Computed values

| Crystal | Case | Theory | Remark | Result |
|---|---|---|---|---|
| amorphous Ga-Zn oxide (Ga:Zn = 5:1) | O atom (bonded to 2 Ga and 1 Zn; 2.56 Å from the defect) at an O vacancy with one H 2.2 Å away (charge -1; as H on metal; the missing O was bonded to 2 Ga and 1 Zn; the metals nearest to the vacant site are Ga at 1.6 Å, Ga at 1.7 Å, Zn at 2.4 Å, Ga at 3.0 Å and Ga at 3.1 Å) | r²SCAN | such values missed their lab check; a learned potential made the glass; metals trap two of the electrons; the sign means little, as η is near 1 | NQCC C_Q for ¹⁷O 4.03 MHz; asymmetry parameter η of the electric field gradient tensor 0.99 |
| amorphous oxide of In and Ga in the atomic ratio 1:5 | O atom (bonded to 3 Ga; 2.87 Å from the defect) at an O vacancy (charge +2; the missing O was bonded to 3 Ga; nearest metals Ga at 2.0 Å, Ga at 2.0 Å, Ga at 2.3 Å, Ga at 2.8 Å and Ga at 3.0 Å) | LAK on r2SCAN geometries | such values missed their lab check; a learned potential made the glass | NQCC C_Q for ¹⁷O 4.95 MHz |
| amorphous In-Ga-Zn-O (In:Ga:Zn = 2:1:1) | O atom (bonded to 1 In, 1 Ga and 1 Zn; 3.87 Å from the defect) at interstitial H (charge +1; as a hydroxyl; nearest metals Zn at 2.5 Å, In at 2.5 Å, Ga at 2.7 Å, In at 2.7 Å and In at 2.9 Å) | LAK on r2SCAN geometries | such values missed their lab check; a learned potential made the glass; includes a lasting rearrangement of the glass | NQCC C_Q for ¹⁷O 4.06 MHz |
| amorphous In-Zn oxide (In:Zn = 1:2) | O atom (bonded to 4 In at 2.12 to 2.34 Å), defect-free, quenched sample 4 | r²SCAN | such values missed their lab check; a learned potential made the glass | NQCC C_Q for ¹⁷O 2.56 MHz; asymmetry parameter η of the electric field gradient tensor 0.43 |